Computed values

melt-quenched amorphous InGaZnO₄ (quench rate 3 K/ps), O atom (bonded to 3 Ga; to 2 Ga and 1 Zn without the defect; 1.46 Å from the defect) at an O vacancy (charge +2; the missing O was bonded to 3 Ga; nearest metals Ga at 1.7 Å, Ga at 2.1 Å, Ga at 2.7 Å, Ga at 2.7 Å and In at 3.3 Å) by r²SCAN (remark: not checked against measurements; a learned potential made the glass; includes a lasting rearrangement of the glass; without the cell's charged background, about 0.2 eV higher per unit of positive charge; with the core hole its sign may differ) → O 1s binding energy shift without final-state effects, relative to the O average in the defect-free film 0.55 eV, initial-state oxygen 1s core-electron binding energy minus that of the same atom without the defect 0.32 eV